DFT results

formula & system & functional & remark & result \\
\hline
P at the Σ9 symmetric tilt boundary with GB plane (114) and tilt axis [1-10] in bcc W & most stable interstitial site, one solute atom per 0.85 nm² & r²SCAN & this method missed its lab check & solute segregation energy, referenced to a substitutional site in bulk W (negative values favour segregation) -3.01 eV \\
Si at the coincidence interface of W(001) with TiN(001) & one solute atom per 0.80 nm², matched at 8:9 surface cells, rotated by 45°, TiN strained by -0.2% and -0.2% & PBEsol & not checked against measurements; an idealized interface, with no sites tried inside the TiN & segregation energy at the preferred site with respect to the substitutional position in bulk W (negative = exothermic) -1.75 eV \\